(001) ZrTi₃Cu₂ surface (space group P4mm), Zr-terminated, with Ti beneath by r²SCAN => work function 4.0 eV
(101) YZn₁₂ surface (space group I4/mmm), Zn-terminated, with 4 Zn beneath by r²SCAN => work function 4.4 eV
(0001) Sc₅Hf₃N₈ surface (space group R-3m), terminated by half a layer of Sc, with 4 N beneath by r²SCAN => work function 3.5 eV
(010) Ca₂AgSi₃ surface (space group Fmmm), terminated by 2 Ca, with AgSi₃ beneath by r²SCAN => work function 3.4 eV
(10-11) Rh surface (space group P6₃/mmc), terminated by half a layer of Rh, with Rh and Rh beneath by r²SCAN => work function 5.0 eV [observed: Rh (Fm-3m): work function = 4.98 eV (thermionic emission)]
CaAuIn (space group Pnma), (001) surface, ending in Ca over Au by r²SCAN => work function 3.0 eV
(11-20) Mo₃S₃I surface (space group R-3), S-terminated, with MoS beneath by r²SCAN => work function 5.4 eV
(001) Fe₂PdAl₃ surface (space group P4/mmm), Pd-terminated, with Al beneath by r²SCAN => work function 4.5 eV
(001) MgIr₂O₆ surface (space group P4₂/mnm), terminated by half a layer of MgO₂, with IrO₂ beneath by r²SCAN => work function 5.1 eV
(11-21) TmAuIn surface (space group P-62m), terminated by 2 Au, with 2 Tm beneath by r²SCAN => work function 3.7 eV
(100) NdNiC₂ surface (space group Amm2), NiC₂-terminated, with Nd beneath by r²SCAN => work function 5.3 eV
Ga4Al5 (space group Cmmm), (010) surface, ending in Ga2Al over 3 Al by r²SCAN => work function 4.4 eV
(100) La₃In₄Ge surface (space group I4/mcm), La-terminated, with 2 In beneath by r²SCAN => work function 3.5 eV
(101) TmRuB₂ surface (space group Pnma), TmRu-terminated, with Tm beneath by r²SCAN => work function 2.6 eV
(0001) Sc₂RuAl₃ surface (space group P6₃/mmc), terminated by 3 Al, with Sc beneath by r²SCAN => work function 4.7 eV
(10-11) Tb₅Sb₃ surface (space group P6₃/mcm), Sb-terminated, with Tb beneath by r²SCAN+rVV10 => work function 3.3 eV